Computed values

Calculations on Na2WO4 (space group C2/c) with DFT (PBE) yield a heat of formation of -2.1 eV/atom. Measurements on Na2WO4 (Fd-3m) find a formation enthalpy of -369 kcal/mol (298 K).

With r²SCAN+rVV10, we obtain for Tl6HgO4 (space group P-3m1) a magnetization M of 0.0 μB/atom.

With r²SCAN+rVV10, we obtain for AgCo2GaSe4 (space group Pmn2_1) a calculated smallest direct gap of 1.19 eV.

With DFT (r2SCAN), we obtain for LiYCdAs2 (space group P3m1) a D_calc of 5.39 g/cc, a ΔE vs. competing phases of 41 meV atom⁻¹ and a cohesive energy of the solid of 3.54 eV/atom.

With DFT (r2SCAN), we obtain for PtRh2O4 (space group P2/m) a heat of formation of -0.7 eV/atom.

Calculations on Ag2BrCl3 (space group R-3m) with DFT (r2SCAN) yield an optical dielectric constant calculated with r2SCAN of 4.87.

With r²SCAN+rVV10, we obtain for Y2NCl3 (space group Ibam) a heat of formation of -2.5 eV/atom.

Calculations on TlCuOF (space group I212121) with r²SCAN+rVV10 yield a D_calc of 8.15 g/cc, a ΔE vs. competing phases of 282 meV atom⁻¹, a cohesive energy of the solid of 3.62 eV/atom and an electronic DOS g(EF) of 0.29 per eV per atom.

Calculations on Ca2ThBr6 (space group P2_1/m) with r²SCAN+rVV10 yield a D_calc of 4.57 g/cc, a ΔE vs. competing phases of 43 meV atom⁻¹ and a cohesive energy of the solid of 4.23 eV/atom.

With DFT (r2SCAN), we obtain for T2-phase Nb5GeB2 a D_calc of 8.04 g/cc, a cohesive energy of the solid of 6.73 eV/atom and an electronic DOS g(EF) of 0.37 per eV per atom.

With r²SCANh, we obtain for ZnHfTeO6 (space group P321) an average volume per atom of 11 Å³ per atom.

Calculations on Cs3AlBrCl5 (space group F-43m) with DFT (r2SCAN) yield a calculated smallest direct gap of 5.02 eV.